a-InGaZnO4 at a low density of 4.75 g/cm³, O atom (bonded to 1 In, 1 Ga and 1 Zn; 3.39 Å from the defect) at interstitial H (charge -1; as a hydroxyl; nearest metals Ga at 2.3 Å, Zn at 2.5 Å, Ga at 2.7 Å, Ga at 2.8 Å and Zn at 3.0 Å) by LAK on r2SCAN geometries (remark: such values missed their lab check; a learned potential made the glass; it may ionize in a larger cell; metals trap two of the electrons, and in HSE06 such forms are almost never as stable as charge +1; includes a lasting rearrangement of the glass) -> ¹⁷O quadrupolar coupling constant C_Q 5.05 MHz